Computed values

formula & case & functional & remark & result \\
\hline
α-quartz SiO2(0001) with 9.7 geminal silanols per nm² & band of the symmetric Si-O stretch of OH bonded to Si (2 modes per cell) at the reacting site before the step O-H* + HfCl4 → O-HfCl3* + HCl, 1.4 nm² cell & PBEsol & such values missed their lab check in r2SCAN+rVV10; less sure, as it couples to atoms that were held & intensity-weighted mean harmonic frequency 861 cm⁻¹ \\
Al(111) (clean) & band of the Mo-F stretch of F bonded to Al and Mo (the 2nd highest in wavenumber of 3 such; one mode per cell) at the reacting site after the step MoF6 → MoF5* + F*, lateral cell size 1.1 nm² & rev-vdW-DF2 & such values missed their lab check in r2SCAN+rVV10; the product may have lower forms & harmonic wavenumber 352 cm⁻¹ \\